Simulation summary

At the r2SCAN level, W substituting for Cu in stannite Cu2CdSiTe4 in I-42m (10% W) shows a lattice parameter along the a axis of 6.159 Å, a c lattice constant of 11.99 Å, a ⟨dNN⟩ (dopant site, 4-fold coordination) of 2.601 Å and a ΔV_atom/V_atom of 1.529 %.